Simulation summary

monoclinic VSeBr in P2$_{1}$/m, at 6 GPa by HISS -> magnetization M 0.67 μ_B/atom
CsCl-type ZnMn, lattice parameters set to TaMn values by r²SCAN+SOC -> magnetization M 1.86 μ_B/atom
orthorhombic NbCoMo$_{4}$ in Cmm2, lattice parameters set to NbWMo$_{4}$ values by optB88-vdW -> magnetization M 0.19 μ_B/atom
monoclinic VSnS$_{3}$Se in Pm by rev-vdW-DF2 -> magnetization M 0.13 μ_B/atom
cubic CoNi$_{3}$In$_{4}$ in Im$\bar{3}$m by r²SCAN+rVV10 -> magnetization M 0.21 μ_B/atom
Ti4CoIrAl4 in P-1 by r2SCAN -> magnetization M 0.25 μ_B/atom
cubic Co$_{2}$AlSi in Fm$\bar{3}$m, (110) biaxial strain, ε$_{∥}$ = +1.6%, ε$_{⊥}$ = 0 by r2SCAN -> magnetization M 0.32 μ_B/atom
monoclinic TaMnS$_{4}$ in P2/m by LDA -> magnetization M 0.45 μ_B/atom